Calculated properties

formula, space group, method, remark, energy of mixing from Sc2Pb and Mn2Pb in the P63/mmc structure [meV/atom]
ScMnPb, P6₃/mmc, TM, doubtful: it includes the strain energy of another functional's geometry, -118.8